Compound & Symmetry & Case & Method & Remark & Solute-vacancy binding energy (positive if they attract) [eV] \\
\hline
ZrN & Fm-3m & vacancy-mediated antimony diffusion, replacing nitrogen, with a nitrogen-site vacancy as its partner & optB86b-vdW on r²SCAN geometries & not checked against measurements & 0.19 \\
TaTiN$_{2}$ & I4$_{1}$/amd & vacancy-mediated gold diffusion, alloy with ordered site occupancy, diffusing atom at a N lattice site, forming a pair with a missing N atom & PBEsol on r²SCAN geometries & not checked against measurements & 0.72 \\
TiSi$_{2}$ & Fddd & vacancy-mediated scandium diffusion, substitutional on the Ti site, paired with V_Ti, lattice parameters a < b < c & optB86b-vdW on r²SCAN geometries & not checked against measurements & 0.11 \\
AlMo$_{3}$ & Pm-3n & vacancy-mediated indium diffusion, replacing molybdenum, with a molybdenum-site vacancy as its partner & PBEsol on r²SCAN geometries & not checked against measurements & 1.64 \\
AlIr & Pm-3m & vacancy-mediated titanium diffusion, replacing aluminum, with an aluminum-site vacancy as its partner & r2SCAN & not checked against measurements; the ideal crystal is unstable in this method & 0.15 \\
Ta & Im-3m & vacancy-mediated potassium diffusion, replacing tantalum, with a tantalum-site vacancy as its partner & RPBE on r²SCAN geometries & not checked against measurements; may not be converged with the cell's size & 1.59 \\
AlOs & Pm-3m & vacancy-mediated ruthenium diffusion, replacing aluminum, with an aluminum-site vacancy as its partner & RPBE on r²SCAN geometries & not checked against measurements; in the lowest pair an atom of Os has filled the Al vacancy and left its own site empty & 0.80 \\
AlTi$_{2}$C & P6$_{3}$/mmc & vacancy-mediated rhenium diffusion, replacing aluminum, with an aluminum-site vacancy as its partner & r2SCAN & not checked against measurements & 0.21 \\
VN & P-6m2 & vacancy-mediated yttrium diffusion, replacing vanadium, with a vanadium-site vacancy as its partner & optB86b-vdW on r²SCAN geometries & not checked against measurements; a structure wasn't relaxed in its final electronic state & 1.32 \\
ZrB$_{2}$ & P6/mmm & vacancy-mediated germanium diffusion, replacing zirconium, with a zirconium-site vacancy as its partner & RPBE on r²SCAN geometries & not checked against measurements; may not be converged with the cell's size & 0.54 \\
Al$_{3}$Ru$_{2}$ & I4/mmm & vacancy-mediated germanium diffusion, replacing aluminum, with an aluminum-site vacancy as its partner & optB86b-vdW on r²SCAN geometries & not checked against measurements & 0.15 \\
IrSi & Pnma & vacancy-mediated tungsten diffusion, at an Ir lattice site with a paired Ir vacancy, cell axes ordered b < a < c & PBEsol on r²SCAN geometries & not checked against measurements & 0.14 \\